As2Te2Se (R-3m); diffusion Monte Carlo on cohesion (with LDA's fixed nodes, against r²SCAN); diffusion Monte Carlo correction to the cohesive energy: 0.02 eV per atom
Ba<sub>5</sub>OS<sub>4</sub> (R-3m); diffusion Monte Carlo on cohesion (with LDA's fixed nodes, against r²SCAN); diffusion Monte Carlo correction to the cohesive energy: 0.02 eV per atom
ordered Sr<sub>0.5</sub>Ca<sub>0.5</sub>ClF (P4/nmm); diffusion Monte Carlo on cohesion (with LDA's fixed nodes, against r²SCAN+rVV10); diffusion Monte Carlo correction to the cohesive energy: -0.19 eV per atom
Li<sub>2</sub>SrSiSe<sub>4</sub> (I-42m); diffusion Monte Carlo on cohesion (with LDA's fixed nodes, against r²SCAN+rVV10); diffusion Monte Carlo correction to the cohesive energy: -0.11 eV per atom
K<sub>2</sub>SbF<sub>5</sub> (Cmcm); diffusion Monte Carlo on cohesion (with LDA's fixed nodes, against r²SCAN); diffusion Monte Carlo correction to the cohesive energy: -0.06 eV per atom
YAlCO (P6<sub>3</sub>mc); diffusion Monte Carlo on cohesion (with LDA's fixed nodes, against r²SCAN); diffusion Monte Carlo correction to the cohesive energy: 0.06 eV per atom
Sr<sub>3</sub>Al<sub>2</sub>O<sub>6</sub> (C2/c); diffusion Monte Carlo on cohesion (with LDA's fixed nodes, against r²SCAN); diffusion Monte Carlo correction to the cohesive energy: -0.04 eV per atom
Ca<sub>3</sub>MgTe<sub>4</sub> (R-3m); diffusion Monte Carlo on cohesion (with LDA's fixed nodes, against r²SCAN); diffusion Monte Carlo correction to the cohesive energy: 0.04 eV per atom
Mg2AsN3 (Cmc21); diffusion Monte Carlo on cohesion (with LDA's fixed nodes, against r²SCAN); diffusion Monte Carlo correction to the cohesive energy: 0.03 eV per atom
Ca5SeS4 (I4/mmm); diffusion Monte Carlo on cohesion (with LDA's fixed nodes, against r²SCAN); diffusion Monte Carlo correction to the cohesive energy: -0.14 eV per atom
Sb(SH)S (Pnma); diffusion Monte Carlo on cohesion (with LDA's fixed nodes, against r²SCAN+rVV10); diffusion Monte Carlo correction to the cohesive energy: -0.14 eV per atom
β-TeO<sub>3</sub>; diffusion Monte Carlo on cohesion (with LDA's fixed nodes, against r²SCAN); diffusion Monte Carlo correction to the cohesive energy: -0.41 eV per atom
Si<sub>3</sub>As<sub>4</sub> (P-43m); diffusion Monte Carlo on cohesion (with LDA's fixed nodes, against r²SCAN+rVV10); diffusion Monte Carlo correction to the cohesive energy: -0.20 eV per atom
SrMg<sub>2</sub>Sb<sub>2</sub> (P-3m1); diffusion Monte Carlo on cohesion (with LDA's fixed nodes, against r²SCAN); diffusion Monte Carlo correction to the cohesive energy: -0.09 eV per atom
MgAl<sub>2</sub>Se<sub>4</sub> (I-4); diffusion Monte Carlo on cohesion (with LDA's fixed nodes, against r²SCAN+rVV10); diffusion Monte Carlo correction to the cohesive energy: -0.07 eV per atom
hexagonal Mg<sub>3</sub>BN<sub>3</sub>; diffusion Monte Carlo on cohesion (with LDA's fixed nodes, against r²SCAN); diffusion Monte Carlo correction to the cohesive energy: -0.08 eV per atom
LiAlAs<sub>2</sub>O<sub>7</sub> (C2); diffusion Monte Carlo on cohesion (with LDA's fixed nodes, against r²SCAN+rVV10); diffusion Monte Carlo correction to the cohesive energy: -0.07 eV per atom
K2B4O7 (P-1); diffusion Monte Carlo on cohesion (with LDA's fixed nodes, against r²SCAN); diffusion Monte Carlo correction to the cohesive energy: -0.06 eV per atom
barite-type CaSO<sub>4</sub>; diffusion Monte Carlo on cohesion (with LDA's fixed nodes, against r²SCAN); diffusion Monte Carlo correction to the cohesive energy: -0.09 eV per atom
Ba<sub>2</sub>BN<sub>2</sub>Br (R-3m); diffusion Monte Carlo on cohesion (with LDA's fixed nodes, against r²SCAN); diffusion Monte Carlo correction to the cohesive energy: -0.10 eV per atom
wurtzite-derived Mg<sub>2</sub>PN<sub>3</sub>; diffusion Monte Carlo on cohesion (with LDA's fixed nodes, against r²SCAN); diffusion Monte Carlo correction to the cohesive energy: -0.03 eV per atom
Ca2SeBr2 (P-3m1); diffusion Monte Carlo on cohesion (with LDA's fixed nodes, against r²SCAN); diffusion Monte Carlo correction to the cohesive energy: 0.06 eV per atom
BaBS3 (P21/c); diffusion Monte Carlo on cohesion (with LDA's fixed nodes, against r²SCAN); diffusion Monte Carlo correction to the cohesive energy: -0.10 eV per atom
SrB2O4 (Pbcn); diffusion Monte Carlo on cohesion (with LDA's fixed nodes, against r²SCAN); diffusion Monte Carlo correction to the cohesive energy: -0.05 eV per atom
lithium aluminum selenide (Pna21, No. 33); diffusion Monte Carlo on cohesion (with LDA's fixed nodes, against r²SCAN+rVV10); diffusion Monte Carlo correction to the cohesive energy: -0.04 eV per atom
SrH<sub>2</sub>Cl<sub>4</sub> (Fddd); diffusion Monte Carlo on cohesion (with LDA's fixed nodes, against r²SCAN+rVV10); diffusion Monte Carlo correction to the cohesive energy: -0.13 eV per atom
Sr3MgO4 (Amm2); diffusion Monte Carlo on cohesion (with LDA's fixed nodes, against r²SCAN); diffusion Monte Carlo correction to the cohesive energy: -0.11 eV per atom
B1 MgSe; diffusion Monte Carlo on cohesion (with LDA's fixed nodes, against r²SCAN); diffusion Monte Carlo correction to the cohesive energy: -0.02 eV per atom
BaSr<sub>2</sub>MgSi<sub>2</sub>O<sub>8</sub> (P-3m1); diffusion Monte Carlo on cohesion (with LDA's fixed nodes, against r²SCAN); diffusion Monte Carlo correction to the cohesive energy: -0.05 eV per atom
TeSe<sub>2</sub> (C2); diffusion Monte Carlo on cohesion (with LDA's fixed nodes, against r²SCAN+rVV10); diffusion Monte Carlo correction to the cohesive energy: -0.24 eV per atom
Ba2SrO3 (P-3m1); diffusion Monte Carlo on cohesion (with LDA's fixed nodes, against r²SCAN+rVV10); diffusion Monte Carlo correction to the cohesive energy: -0.29 eV per atom
high-temperature clinoenstatite (MgSiO<sub>3</sub>); diffusion Monte Carlo on cohesion (with LDA's fixed nodes, against r²SCAN); diffusion Monte Carlo correction to the cohesive energy: 0.01 eV per atom